First-principles data

| crystal | system | theory | remark | result |
|---|---|---|---|---|
| interstitial O in a-InGaZnO<sub>4</sub> cooled at a rate of 270 K ps⁻¹ | at a site where it rests at charge 0 as a peroxide ion, with O bonded to Ga at 2.05 Å, and O bonded to Zn at 1.98 Å, In at 2.28 Å, In at 2.29 Å | r²SCAN | a learned potential made the glass; not checked against measurements, and a related check on crystals missed; a single hole may be bound too weakly; one site in one model; includes a lasting rearrangement of the glass; a lower form of another sort isn't counted | correlation energy U including structural relaxation -0.25 eV |
| silicon in place of carbon close to where SiO<sub>2</sub> meets the polar surfaces of the 4H polytype of SiC | 4H-SiC(000-1) C face against SiO<sub>2</sub>, interface 2, 3.0 Å into the 4H-SiC, 4 Si nearest neighbours | HISS | one site in one model; the same calculation in HSE06 missed its lab check | U_eff = E(q+1) + E(q−1) − 2E(q) at q = 0 3.47 eV; U_eff = E(q+1) + E(q−1) − 2E(q) at q = -1 -0.51 eV |